compound  symmetry  system  method  result
B4 Ge3 O8 Te4  P1  -  PBE  density 2.75 g/cm³; energy above competing phases 32 meV/atom; cohesive energy 5.21 eV/atom
Br6 K2 Os1  I4/mmm  -  r2SCAN+rVV10  density 4.63 g/cm³; energy above competing phases -33 meV/atom; cohesive energy 3.19 eV/atom
B2 Ba1 Ir2  I4/mmm  -  r2SCAN  density 10.16 g/cm³; energy above competing phases -46 meV/atom; cohesive energy 6.34 eV/atom; states at Fermi level 0.23 per eV per atom
BaIn2Cl6  P-6c2  -  r2SCAN  density 3.17 g/cm³; energy above competing phases 92 meV/atom; cohesive energy 3.36 eV/atom
Au4 Yb1  I4/m  -  PBE  density 16.27 g/cm³; energy above competing phases 9 meV/atom; cohesive energy 3.27 eV/atom; states at Fermi level 0.73 per eV per atom
Br6 Cs2 Na1 Sn1  P4/m  nonmagnetic calculation  r2SCAN+rVV10  density 4.13 g/cm³; cohesive energy 3.03 eV/atom
F9 K3 Ni2 Pd1  P4/mmm  -  r2SCAN+U  density 4.10 g/cm³; energy above competing phases 16 meV/atom
Ba1 Na1 S4 V1  I$\bar{4}$  -  PBE  density 2.93 g/cm³; energy above competing phases 61 meV/atom; cohesive energy 4.22 eV/atom